DFT-LDA predicts that a (10-10) film of InN (about 12 Å thick) has an ionization energy of 5.53 eV.
rev-vdW-DF2 gives a two-dimensional structure of monoclinic BiSbTe3 (C2/m) (2 layers thick) an ionization energy of 5.02 eV.
HSE06@PBE gives the (010) surface of Cd3S2Se (Imm2) (12.6 Å film) an ionization energy of 6.38 eV.
DFT-LDA gives the (010) surface of SnGe2Se3 (Cm) (6.0 Å film) an ionization energy of 4.87 eV.
HSE06+D3(BJ) gives a two-dimensional structure of germanium phosphide (GeP) an ionization energy of 6.01 eV.
DFT-LDA predicts that trirutile magnesium antimonate(100) (9.5-Å-thick slab) has an ionization energy of 8.48 eV.
DFT (PBEsol) gives pyrite-type tin dioxide(001) (10.2-Å-thick slab) an ionization energy of 7.41 eV. In experiments on SnO2 (P42/mnm), the ionisation energy is 7.9 eV (valence band maximum relative to vacuum).
optB86b-vdW predicts that a sheet of MoSeTe (C2/m) (1 layer) has an ionization energy of 5.19 eV.
PW91 predicts that germanium-IV(110) (d_slab = 4.9 Å, hydrogen termination) has an ionization energy of 4.89 eV.
DFT (PBEsol) predicts that zinc blende aluminum nitride(110) (9.3-Å-thick slab) has an ionization energy of 5.74 eV. In the lab, AlN (P63mc) shows an ionisation energy of 9.5 eV (air-exposed epitaxial film, unchanged after sputter and anneal, synchrotron ARUPS).
PBE+D3(BJ) predicts that a two-dimensional structure of monoclinic SnSSe (Pm) (2 layers thick) has an ionization energy of 6.00 eV.
PBE+D3(BJ) gives θ-alumina(100) (5.7-Å-thick slab) an ionization energy of 7.15 eV.
DFT-LDA predicts that trigonal HgCdTe2(11-20) (P3m1) (11.5-Å-thick slab) has an ionization energy of 5.34 eV.
PBE+D3(BJ) gives cubic SnRbCsBr6(110) (F-43m) (7.9-Å-thick slab) an ionization energy of 6.36 eV.
revTPSS gives a sheet of Ga2SeS an ionization energy of 6.08 eV.
r2SCAN meta-GGA predicts that WZ indium arsenide(10-10) (11.2-Å-thick slab) has an ionization energy of 5.10 eV. Measurements on InAs (F-43m) find an ionisation energy of 5.3 eV (photoemission threshold).